crystal; case; functional; remark; total electron-impact ionization cross section at 50 eV [Å²]; total electron-impact ionization cross section at 70 eV [Å²]; total electron-impact ionization cross section at 100 eV [Å²]; total electron-impact ionization cross section at 200 eV [Å²]; total electron-impact ionization cross section at 500 eV [Å²]; total electron-impact ionization cross section at 1000 eV [Å²]
gaseous GaMe(hfac); name: (hexafluoroacetylacetonato)(methyl)gallium; binary-encounter-Bethe (BEB) theory on Hartree-Fock orbitals with an ωB97M-V threshold; not checked against measurements; 16.4; 19.2; 20.4; 18.3; 12.0; 7.64
gaseous Si(NMe2); name: (dimethylamido)silicon; binary-encounter-Bethe (BEB) theory on Hartree-Fock orbitals with an ωB97M-V threshold; not checked against measurements; 11.3; 11.6; 11.0; 8.42; 4.82; 2.89
gaseous Fe(CO)3(NCMe); name: (acetonitrile)tricarbonyliron; binary-encounter-Bethe (BEB) theory on Hartree-Fock orbitals with an ωB97M-V threshold; "not checked against measurements; Hartree-Fock's electronic state may differ from DFT's"; 14.4; 16.2; 16.7; 14.5; 9.24; 5.81
gaseous TiCpBr; name: bromo(cyclopentadienyl)titanium; binary-encounter-Bethe (BEB) theory on Hartree-Fock orbitals with an ωB97M-V threshold; "not checked against measurements; Hartree-Fock's electronic state may differ from DFT's"; 17.4; 18.2; 17.5; 13.8; 8.04; 4.87
gaseous Ni(NMe2); name: (dimethylamido)nickel; binary-encounter-Bethe (BEB) theory on Hartree-Fock orbitals with an ωB97M-V threshold; "not checked against measurements; its ionization threshold is unsure; Hartree-Fock's electronic state may differ from DFT's"; 10.6; 11.1; 10.9; 8.94; 5.53; 3.45
gaseous CH2Ph; name: benzyl radical; binary-encounter-Bethe (BEB) theory on Hartree-Fock orbitals with an ωB97M-V threshold; not checked against measurements; 14.0; 14.9; 14.5; 11.5; 6.72; 4.08
gaseous W(NtBu)(NMe2)2; name: (tert-butylimido)bis(dimethylamido)tungsten; binary-encounter-Bethe (BEB) theory on Hartree-Fock orbitals with an ωB97M-V threshold; "not checked against measurements; Hartree-Fock's electronic state may differ from DFT's"; 32.2; 34.0; 33.0; 26.1; 15.3; 9.29
gaseous Fe(CO)3(N2); name: tricarbonyl(dinitrogen)iron; binary-encounter-Bethe (BEB) theory on Hartree-Fock orbitals with an ωB97M-V threshold; "not checked against measurements; Hartree-Fock's electronic state may differ from DFT's"; 10.8; 12.4; 13.0; 11.6; 7.48; 4.74
gaseous MoCpCl(CO)2; name: dicarbonylchloro(cyclopentadienyl)molybdenum; binary-encounter-Bethe (BEB) theory on Hartree-Fock orbitals with an ωB97M-V threshold; "not checked against measurements; Hartree-Fock's electronic state may differ from DFT's; a ground state's spin is unsure"; 21.4; 23.0; 22.7; 18.4; 11.0; 6.73
gaseous P(NMe2)2; name: bis(dimethylamido)phosphorus; binary-encounter-Bethe (BEB) theory on Hartree-Fock orbitals with an ωB97M-V threshold; not checked against measurements; 18.0; 19.0; 18.4; 14.5; 8.46; 5.11
gaseous BaO; name: barium monoxide; binary-encounter-Bethe (BEB) theory on Hartree-Fock orbitals with an ωB97M-V threshold; "not checked against measurements; too low, as an outer core shell is left out"; 8.82; 8.64; 7.99; 5.99; 3.39; 2.02
gaseous Zn(MeCp)2; name: bis(methylcyclopentadienyl)zinc; binary-encounter-Bethe (BEB) theory on Hartree-Fock orbitals with an ωB97M-V threshold; not checked against measurements; 28.0; 29.6; 28.9; 23.2; 13.9; 8.52